Crystal	Symmetry	Method	E_form [eV/atom]	lab value
Rh2Ir7C	P-3m1	DFT-r2SCAN	0.17	-
CdSbS2Cl	#62	DFT-HSE06	-0.65	-
Li2GeO3	Cmc21	DFT-r2SCAN	-2.13	-
Hg3Te2I2	C2	r2SCAN+rVV10	-0.29	-
RaAcPt2	#166	DFT-r2SCAN	-0.98	-
CsSnVO4	#156	r2SCAN+rVV10	-2.24	-
ZnGaSiN3	#9	DFT-HSE06	-0.76	-
MgS	#194	r2SCAN+rVV10	-1.63	MgS (Fm-3m): formation enthalpy = -346 kJ/mol (298.15 K)
Li2TiGeB2O8	#82	DFT-r2SCAN	-2.53	-
CaBeC	#131	r2SCAN+rVV10	-0.01	-
BaPd2Al2	#139	DFT-r2SCAN	-0.69	-
Na6Nb3SbO4(PO4)6	#1	DFT-r2SCAN	-2.46	-
LiIrSb	#216	DFT-PBEsol	-0.23	-
LuRh2Sn	Fm-3m	DFT-r2SCAN	-0.87	-
RbLiBeF4	#173	r2SCAN+rVV10	-3.36	-
CsSb(CO3)F2	#1	DFT-r2SCAN	-2.01	-
Rb2MgSiSe4	#70	r2SCAN+rVV10	-1.24	-
SrZnCl4	#88	rev-vdW-DF2	-2.00	-
CoPtCu2Au7O2	#156	r2SCAN+rVV10	-0.34	-
Na7Pd4As	#156	DFT-r2SCAN	-0.20	-
SrPoF4	#140	DFT-r2SCAN	-2.96	-
Cu3Be2H	#119	DFT-r2SCAN	0.03	-
CaNH	#160	r2SCAN+rVV10	-0.94	-
RbCr3As3	#11	DFT-r2SCAN	-0.31	-
Sr2Y5As5	#139	r2SCAN+rVV10	-1.46	-
Sr2BeSb2	#72	r2SCAN+rVV10	-0.93	-
Ca2BrF2	#166	optB86b-vdW	-3.02	-
TlGa3O6	#8	DFT-HSE06	-1.56	-
TaOI2	C2/m	r2SCAN+D4	-1.48	-
ZrH	#129	vdW-DF3-opt2	-0.38	-
ThP2O7	#19	DFT-r2SCAN	-2.97	-
MgNiPdSn2	#156	DFT-r2SCAN	-0.37	-